wurtzite GaN
functional: strained cells' levels (r²SCAN, without spin-orbit coupling)
holes' deformation potential: 2.2 eV

Ca2AuP in P21/m, temperature: 600, bands: hse06, carriers: electrons, doping: 19
functional: phonons at Γ and the response to a field (r²SCAN)
static permittivity, as AMSET was given it: 23.1
polar phonon's effective energy: 33 meV

CdGe₆Te₇ in No. 146
functional: r²SCAN+rVV10
computed band gap: 0.29 eV

LiCuAsP₃ in No. 4
functional: r²SCAN+rVV10
net magnetic moment: 0.00 μB/atom

InPb2Bi in I4/mmm
functional: r2SCAN
net magnetic moment: 0.00 μB/atom

Tl₄BaS₇ in No. 31
functional: an independent-particle absorption spectrum (r²SCAN+rVV10, shifted to HSE06's gap)
long-wave birefringence by independent particles: 0.443
spread of the onset of absorption between polarisations: 0.47 eV
long-wave refractive index by independent particles: 2.77
electronic permittivity by independent particles: 7.67
limiting solar efficiency of a film 50 nm thick: 15.0 %
computed height of the onset of absorption above the band gap: 0.14 eV

Mg2HfIr2Cu in P4/mmm
functional: r2SCAN
phonon-limited resistivity at 300 K: 10.1 μΩ cm

BaEuF₄ in No. 141
functional: r2SCAN
density: 5.62 g/cm³
energy above competing phases: 12 meV/atom
cohesive energy: 5.41 eV/atom

Ni₂Al₂Ge₂O₉ in No. 165
functional: r²SCAN+U
computed band gap: 3.17 eV

LiAl₃GeSb₂ in No. 44, temperature: 300, carriers: holes, doping: 19
functional: r2SCAN
ratio of the best axis's peak power factor with holes at 300 K by AMSET to the worst axis's at that doping: 1.1
peak figure of merit with holes at 300 K for an assumed lattice: 0.43
holes' deformation potential: 3.1 eV
electronic permittivity, as AMSET was given it: 11.7
static permittivity, as AMSET was given it: 13.9

Sr₄Ta₃VO₁₂ in No. 88
functional: r2SCAN
density: 7.35 g/cm³
energy above competing phases: 18 meV/atom
cohesive energy: 6.69 eV/atom

In₃SbSe₂ in No. 139, (112) surface
functional: r²SCAN+rVV10
work function: 4.28 eV

LaMg2TaN4 in P3121, temperature: 300
functional: Boltzmann equation in PET-MAD, on a structure that the potential relaxed and DFT didn't
mean lattice thermal conductivity at 300 K by the Boltzmann equation in a learned potential: 2.70 W/(m K)
lattice thermal conductivity in its best direction at 300 K by the Boltzmann equation in a learned potential: 3.08 W/(m K)
lattice thermal conductivity in its worst direction at 300 K by the Boltzmann equation in a learned potential: 2.51 W/(m K)
ratio of the best direction's lattice thermal conductivity to the worst's at 300 K by the Boltzmann equation in a learned potential: 1.23
mean lattice thermal conductivity with one isotope of each element at 300 K by the Boltzmann equation in a learned potential: 2.72 W/(m K)
mean width of the phonons, as a share of their frequency, at 300 K by the Boltzmann equation in a learned potential: 2.36 %

V₂SiO₄ in No. 227, temperature: 300, mass of: Si, mass: 72.6
functional: Boltzmann equation in r²SCAN+U, with Si's mass set to 72.6
remark: without scattering by spins
lattice thermal conductivity along b at 300 K by the Boltzmann equation in r2SCAN+U, with one element's mass changed: 35.58 W/(m K)
lattice thermal conductivity along c at 300 K by the Boltzmann equation in r2SCAN+U, with one element's mass changed: 35.58 W/(m K)

TiWRe₂ in No. 225
functional: r2SCAN
formation energy: -0.40 eV/atom

Pb3W2O9 in R-3m
functional: r²SCANh, of the electrons alone, at long wavelengths
birefringence: 0.143
refractive index: 2.487

Mg₂CoH₆ in No. 136
functional: r²SCAN, from the optical spectrum
plasma energy of the free electrons: 2.50 eV

ordered CdSe₀.₂₅S₀.₇₅ in No. 115
functional: r²SCAN with spin-orbit coupling
linear coefficient of the conduction edge's spin splitting in r2SCAN: 0.00 eV Å
share of Rashba's pattern in the conduction edge's spins in r2SCAN: 0.00 %
valley splitting of the valence edge in r2SCAN: 0.000 meV

TiC₄ in No. 166
functional: isotropic Eliashberg theory in r²SCAN
superconducting temperature by isotropic Eliashberg theory in r2SCAN: 0.6 K

YOsBeB in Pna21, (210) surface
functional: r2SCAN
surface energy: 2.24 J/m2

Ga2Te3 in Imm2
functional: r²SCAN+rVV10
computed Kane energy of the transition across the least direct gap: 0.06 eV

CsRbZrTe₃ in No. 14, (100) surface
functional: r2SCAN
surface energy: 0.16 J/m2

Sm5Ir2O12 in I41/a, temperature: 300
functional: Boltzmann equation in PET-OMat, on a structure that the potential relaxed and DFT didn't
share of the lattice thermal conductivity that is tunnelling between modes at 300 K by the Boltzmann equation in a learned potential: 64.27 %
share of the heat-carrying phonons' scattering that is by four-phonon collisions at 300 K by the Boltzmann equation in a learned potential: 10.5 %
free path beyond which half of the heat is carried at 300 K by the Boltzmann equation in a learned potential: 6.7 nm
lattice thermal conductivity along a at 300 K by the Boltzmann equation in a learned potential: 0.91 W/(m K)
lattice thermal conductivity along b at 300 K by the Boltzmann equation in a learned potential: 0.91 W/(m K)
lattice thermal conductivity along c at 300 K by the Boltzmann equation in a learned potential: 0.85 W/(m K)

cubic AlN in No. 216, temperature: 300, grain: 20, mass of: Al, mass: 40.1
functional: Boltzmann equation in the hybrid HSE06, with Al's mass set to 40.1
mean lattice thermal conductivity at 300 K by the Boltzmann equation in HSE06, with one element's mass changed: 259.44 W/(m K)
lattice thermal conductivity in its best direction at 300 K by the Boltzmann equation in HSE06, with one element's mass changed: 259.44 W/(m K)
lattice thermal conductivity in its worst direction at 300 K by the Boltzmann equation in HSE06, with one element's mass changed: 259.44 W/(m K)
ratio of the best direction's lattice thermal conductivity to the worst's at 300 K by the Boltzmann equation in HSE06, with one element's mass changed: 1.00
mean lattice thermal conductivity with one isotope of each element at 300 K by the Boltzmann equation in HSE06, with one element's mass changed: 259.59 W/(m K)
mean width of the phonons, as a share of their frequency, at 300 K by the Boltzmann equation in HSE06, with one element's mass changed: 0.25 %